Calculated properties

Q: What does DFT (r2SCAN) give for Rb2OsF6 (No. 225)?
A: The near-EF spin polarization is -100 % and the largest single-site spin moment (m_max) is 1.183 μ_B.